Calculated properties

We ran r2SCAN on a Zn atom (bonded to 4 O; to 5 O without the defect; 3.81 Å from the defect) at an O vacancy holding one H (charge -1; as H on metal; the missing O was bonded to 2 In, 1 Ga and 1 Zn; nearest metals In at 1.3 Å, In at 2.1 Å, Ga at 2.3 Å, Zn at 2.7 Å and Ga at 3.4 Å) in a-InGaZnO4 cooled at a rate of 3 × 10¹² K/s (remark: not checked against measurements; a learned potential made the glass; metals trap two of the electrons, and in HSE06 such forms are almost never as stable as charge +1; without the cell's charged background, about 0.2 eV higher per unit of positive charge; with the core hole its sign may differ) and found that its initial-state Zn 1s core-level binding energy shift relative to the Zn average in the defect-free film is -0.23 eV and its ΔE_B(Zn 1s, initial state) with respect to the same site in the defect-free cell is -0.09 eV.